Calculated properties

* ordered ScSi0.5Ge0.5Se3 in R3, -4.5% biaxial strain in the (0001) plane: r2SCAN+D3(BJ) a 6.232 Å, c 20.47 Å, mass density 4.808 g/cm³, mean nearest-neighbour distance 2.369 Å, shortest Sc–X distance (X in the first shell) 2.684 Å, maximum distance from Sc to its first-shell neighbors 2.717 Å